Simulation summary

GAM predicts that intermetallic Fe2CuCo2Pt4 (space group C2/m, No. 12) (remark: doubtful: it includes the strain energy of another functional's geometry) has an energy of mixing ΔE_mix (reference states: Fe3Co2Pt4 and Cu3Co2Pt4, both in space group C2/m) of 14.64 meV per atom.